Computed values

LDA run on fcc Cu finished: bulk modulus K = 201 GPa; vs experiment: bulk modulus 140 GPa (293 K, soft)